[PET-OMat-S (machine-learned potential)] La2Pd6Al in R-3m: VRH shear modulus G = 37.59 GPa, Young's modulus E in the Hill approximation = 100.7 GPa, elastic constant C11 = 163.2 GPa, elastic constant C12 = 72.69 GPa, elastic constant C13 = 80.17 GPa, elastic constant C33 = 145.3 GPa
[PET-MAD-S 1.6 (machine-learned potential)] Pt4CuAg3Bi8 in P-3m1: VRH shear modulus G = 22.20 GPa, Young's modulus E in the Hill approximation = 60.37 GPa, elastic constant C11 = 101.6 GPa, elastic constant C12 = 58.91 GPa, elastic constant C13 = 48.67 GPa, elastic constant C33 = 129.5 GPa
[MACE-MPA-0 (machine-learned potential)] ordered Cd₀.₆Zn₀.₄Se₀.₂Te₀.₈ in I4̄m2: VRH shear modulus G = 15.17 GPa, Young's modulus E in the Hill approximation = 40.45 GPa, elastic constant C11 = 64.80 GPa, elastic constant C12 = 19.97 GPa, elastic constant C13 = 34.76 GPa, elastic constant C33 = 55.64 GPa
[EAM (force field)] NiCu₃Al₆ in P3m1: VRH shear modulus G = 8.47 GPa, Young's modulus E in the Hill approximation = 24.62 GPa, elastic constant C11 = 103.9 GPa, elastic constant C12 = 101.1 GPa, elastic constant C13 = 65.72 GPa, elastic constant C33 = 124.6 GPa
[GGA-PBEsol] Mg4Zn3O7 in I4/mmm: VRH shear modulus G = 97.35 GPa, Young's modulus E in the Hill approximation = 245.2 GPa, elastic constant C11 = 312.1 GPa, elastic constant C12 = 76.16 GPa
[PET-OMAD-S (machine-learned potential)] Ta₃Nb₂Mo in Cmmm: VRH shear modulus G = 33.44 GPa, Young's modulus E in the Hill approximation = 94.30 GPa, maximum zone-centre vibrational frequency of the computational cell = 203.9 1/cm, Nb₅Mo–Ta₅Mo mixing energy (Cmmm endmembers as reference) = -14.50 meV/atom, Poisson's ratio (Voigt–Reuss–Hill average) = 0.410, polycrystalline longitudinal elastic wave velocity vl = 4.058 km/s
[r2SCAN meta-GGA] RbNbI₆ in R3̄: VRH shear modulus G = 3.91 GPa, Young's modulus E in the Hill approximation = 10.24 GPa, elastic constant C11 = 11.63 GPa, elastic constant C12 = 4.98 GPa, elastic constant C13 = 7.95 GPa, elastic constant C33 = 20.47 GPa
[PET-OMAD-S (machine-learned potential)] CaAs₂ in Pnma: VRH shear modulus G = 32.40 GPa, Young's modulus E in the Hill approximation = 80.11 GPa, Poisson's ratio (Voigt–Reuss–Hill average) = 0.236, polycrystalline longitudinal elastic wave velocity vl = 4.440 km/s, isotropic aggregate VS = 2.609 km/s, θD from the mean sound velocity = 306.9 K
[r2SCAN meta-GGA] Ca₂WO₅ in C2: VRH shear modulus G = 29.73 GPa, Young's modulus E in the Hill approximation = 80.04 GPa, Poisson's ratio (Voigt–Reuss–Hill average) = 0.346, polycrystalline longitudinal elastic wave velocity vl = 5.174 km/s, isotropic aggregate VS = 2.512 km/s, θD from the mean sound velocity = 339.6 K
[EAM (force field)] FePt5Ni6 in Immm: VRH shear modulus G = 52.52 GPa, Young's modulus E in the Hill approximation = 145.1 GPa, Poisson's ratio (Voigt–Reuss–Hill average) = 0.381, polycrystalline longitudinal elastic wave velocity vl = 4.178 km/s, isotropic aggregate VS = 1.831 km/s, θD from the mean sound velocity = 267.2 K
[HSE06 hybrid DFT] hexagonal La2O3 in P-3m1: VRH shear modulus G = 41.51 GPa, Young's modulus E in the Hill approximation = 111.9 GPa, elastic constant C11 = 215.2 GPa, elastic constant C12 = 127.3 GPa, elastic constant C13 = 83.51 GPa, elastic constant C33 = 138.2 GPa
[PET-MAD-S 1.6 (machine-learned potential)] TiTaMoAl in P4mm: VRH shear modulus G = 68.79 GPa, Young's modulus E in the Hill approximation = 179.4 GPa, elastic constant C11 = 236.8 GPa, elastic constant C12 = 113.9 GPa, elastic constant C13 = 111.0 GPa, elastic constant C33 = 228.6 GPa